Compound, Case, Method, Remark, "Lowest resonance frequency of phonon scattering from scattering phase shifts, sharp and broad resonances alike [THz]"
Si, "molybdenum at an interstitial site (Mo_i), zero net charge", PBEsol (partly with r2SCAN force constants) + T-matrix, "not checked against measurements; from a small supercell, whose images affect the defect strongly", 6.3